Be2RbP3O10 in C2/c, hole carriers by HSE06 with spin–orbit coupling (remark: The holes are so heavy that they may hop rather than move in bands, which the calculation assumes) => highest power factor over relaxation time (300 K) 3.2 ×10¹⁰ W/(m K² s), highest power factor over relaxation time (600 K) 2.1 ×10¹⁰ W/(m K² s), highest power factor over relaxation time (900 K) 1.7 ×10¹⁰ W/(m K² s)
Zr2Ca3O7 in Cmcm, hole carriers by r²SCAN with spin–orbit coupling => highest power factor over relaxation time (300 K) 11 ×10¹⁰ W/(m K² s), highest power factor over relaxation time (600 K) 18 ×10¹⁰ W/(m K² s), highest power factor over relaxation time (900 K) 20 ×10¹⁰ W/(m K² s)
ScSeS in C2/m, hole carriers by HSE06 with spin–orbit coupling => highest power factor over relaxation time (300 K) 26 ×10¹⁰ W/(m K² s), highest power factor over relaxation time (600 K) 62 ×10¹⁰ W/(m K² s), highest power factor over relaxation time (900 K) 85 ×10¹⁰ W/(m K² s)
matlockite-type SrBrF in P4/nmm, holes by HSE06 with spin–orbit coupling => highest power factor over relaxation time (300 K) 5.7 ×10¹⁰ W/(m K² s), highest power factor over relaxation time (600 K) 17 ×10¹⁰ W/(m K² s), highest power factor over relaxation time (900 K) 24 ×10¹⁰ W/(m K² s)